First-principles data

[HSE06 hybrid DFT] monoclinic ZrO2 [P2_1/c], Si atom occupying a Zr lattice site complexed with an O self-interstitial, charge +1, spin 1/2, about C1 symmetry, nucleus: Si with 6 O at 1.73 to 1.87 Å, part of the defect, 1.85 Å from the atom with the most spin: spin density integrated over the atom's Voronoi cell = -0.007 electrons, net s-electron spin within the atom's projector augmented-wave sphere = -0.002 electrons, site-projected net spin of p character (PAW sphere) = -0.004 electrons, d-orbital spin population in the atom's PAW sphere = -0.002 electrons